Computed values

We ran PBEsol on r2SCAN geometries on one impact of a neutral 35 eV Ar atom on Si(100)-(2×1) surface with all dimers doubly occupied by Cl (one per dimer atom) (impinging along the normal 0.1 Å from the top atom (Cl), path 0.10 Å from Cl raised 1.9 Å above the top and 0.67 Å from Si at the top, 0 K substrate) (remark: not checked against measurements; not converged with the k-mesh; one trajectory, not a mean) and found that its total-energy difference, final state (relaxed slab, departed species at rest) minus initial state (undisturbed slab, free projectile) is 8.00 eV.

When one impact of a neutral 25 eV Ar atom on bare α-quartz SiO2(0001), closed by siloxane bridges (incident along the normal, on a line that passes 1.66 Å from O at the top and 1.59 Å from O 0.2 Å below the top, slab at 0 K) is calculated with PBEsol on r2SCAN geometries (remark: not checked against measurements; a longer run might end differently; one trajectory, not a mean), the post-impact energy change, relaxed slab holding the Ar plus departed species at rest, referenced to the pristine slab plus free projectile is 2.05 eV.

We ran DFT (r2SCAN) on one impact of a neutral 50 eV Xe atom on clean monoclinic HfO2(-111) surface (normal incidence, impact line 0.80 Å from an O atom 1.2 Å below the top and 1.59 Å from a Hf atom 1.2 Å below the top, slab at 0 K) (remark: not checked against measurements; one trajectory, not a mean) and found that its total-energy difference, final state (relaxed slab, departed species at rest) minus initial state (undisturbed slab, free projectile) is 6.31 eV.

When one impact of a neutral 25 eV Cl atom on rearranged form of bare β-Si3N4(0001) (incident along the normal, aimed at a point 0.1 Å from the highest Si atom, on a line that passes 0.10 Å from Si 0.6 Å below the top and 1.66 Å from N at the top, slab at 0 K) is calculated with r2SCAN+rVV10 on r2SCAN geometries (remark: not checked against measurements; one trajectory, not a mean), the post-impact energy change, relaxed slab holding the Cl plus departed species at rest, referenced to the pristine slab plus free projectile is -1.18 eV.